Simulation summary

Calculations on Y3ScO6 [R-3] (-1% uniaxial strain along [11-20]) with r2SCAN yield a strain energy of 0.850 meV/atom and a tension-positive uniaxial stress of -1.930 GPa.
Calculations on rhombohedral Mg2TiSnO6 [No. 146] with r2SCAN yield a ΔEf of -2.7 eV/atom.
With AM05, we obtain for hexagonal Zr3PdAl3Ge2 [No. 189] a ΔEf of -0.7 eV/atom.
Calculations on monoclinic SbSBr (antimony sulfobromide) [No. 12] (at p = 4 GPa) with MACE-MPA-0+D3(BJ) (machine-learned potential) yield a wavenumber of the lowest-lying optical phonon at the Brillouin zone centre (negative if imaginary) of 63.72 cm⁻¹.